Nb6C5N(10-10) in P-31m, #162, 9.2 Å film; r²SCAN; DOS within ~0.2 eV of EF 0.540 states/eV per atom
Sc2ZrGa2, film with its surfaces parallel to the (101) planes, about 12 Å thick (on the ordered crystal's own axes); HISS; calculated band gap 0.00 eV
AgInSe2 in R3m, (11-20) surface, 4.3 Å film; GGA-PBEsol; surface energy σ 0.21 J/m2
PdNi2B in Cmcm, #63, Ga dopant on a B site, 1 in 6; GGA-PBEsol; DOS within ~0.4 eV of EF 0.780 states/eV per atom
Hf2Zr2Ni3As8 in P-4m2, #115, Pb dopant on an As site (site 4 of 4), 6.25% Pb; r²SCAN; DOS within ~0.4 eV of EF 0.459 states/eV per atom
La2ZnAs4 in P-4m2, #115; PET-MAD-S 1.6 (machine-learned potential); V/N 23.8 Å³/atom
RhAuSn2 in P-3m1, #164, Ni dopant on a Rh site, 1 in 9; r²SCAN; substitution energy E_sub 0.60 eV
Tl2MnSnTe4(100) in I-42m, #121, 12.6 Å film; PBEsol+DMFT (remark: not the ground state); largest local d moment surviving at long times in the paramagnet 4.815 μ_B; largest instantaneous d-shell magnetic moment 4.835 μ_B
Ni2VPO7 in Cm, #8, Cr dopant on a Ni site, 1 in 6; GGA-PBEsol; substitution energy E_sub -2.53 eV
CdHgZn2S3Se in Cm, #8; MACE-MPA-0 (machine-learned potential); bulk modulus B0 55 GPa
Zr2Ni2GeSb in Fdd2, #43, Ta dopant on a Zr site, 1 in 8; r²SCAN; a 8.459 Å; cell length b 8.452 Å; lattice constant c 11.91 Å; ⟨dNN⟩ (dopant site, 10-fold coordination) 2.785 Å; volume change per atom -0.901 %
hexagonal PdTe, Se dopant on a Te site, 1 in 16; r²SCAN; DOS within ~0.4 eV of EF 0.515 states/eV per atom
CsVS2(001) in C2/c, #15, 10.3 Å film; r²SCAN; ionization potential (IP) 4.17 eV
FeAl(010) in Imma, #74, 8.0 Å film; r²SCAN; ⟨dNN⟩ 2.476 Å; film thickness measured between the outermost atomic centers 6.068 Å; shortest interatomic contact 2.401 Å
Rh2O3(II)-type Al2O3, Mo dopant on an Al site, 12.5% Mo; PBEsol+SOC (remark: doubtful: differences from other cells or methods may come from unequal k-meshes, smearings or other settings); max. atomic spin moment ms 2.408 μ_B
Y3Pt2Zn9 in C2/m, neutral Zn vacancy (9-fold site), 28-atom cell, from the pure elements; vdW-DF (remark: doubtful: it includes the strain energy of another functional's geometry); E_f 0.76 eV